Calculated properties

| compound | symmetry | theory | remark | result |
|---|---|---|---|---|
| MgSc2HfO6 | Imm2, no. 44 | PBEsol | - | direction-averaged hole mass mh (harmonic mean) 1.349 m_e |
| AgC12 | P6/mmm, no. 191 | rev-vdW-DF2 | without LO-TO splitting | highest phonon wavenumber at q = 0 (without LO–TO splitting) 1566 1/cm |